DFT results

Cd-doped InAlP$_{2}$ (P-4m2, 6.25% of In sites substituted, 6.8×10²⁰ cm⁻³), ordered alloy, neutral dopants in a periodic supercell, undoped r2SCAN lattice parameters, without SOC by HSE06 on r2SCAN geometries (remark: this method missed its lab check) → optical mass for E ∥ c in the rigid-band model of the undoped crystal at matched hole density 0.710 m_e, optical mass for E ⊥ c in the rigid-band model of the undoped crystal at matched hole density 0.606 m_e
Sb-doped InGaZnO$_{4}$ (R3m, 25% of Zn sites substituted, 3.1×10²¹ cm⁻³), structure with Ga and Zn occupying different layers, periodically repeated neutral dopant, undoped r2SCAN lattice parameters, site symmetry 1, scalar-relativistic by HSE06 on r2SCAN geometries (remark: this method missed its lab check; the host is distorted throughout the cell; another form is close in energy, and other methods may prefer it) → c-axis optical effective mass of the undoped host at the same electron density in the rigid-band approximation 1.05 m_e, conductivity effective mass perpendicular to c (pristine host, rigid-band model, same electron density) 0.532 m_e